First-principles data

| formula | theory | remark | reaction energy (each species adsorbed separately) [eV] |
|---|---|---|---|
| reaction MoH(Cp)* → Mo(Cp)* + H* on Si-terminated Mo5Si3(110) | RPBE//rev-vdW-DF2 | this method puts whole depositions too far uphill | -0.11 |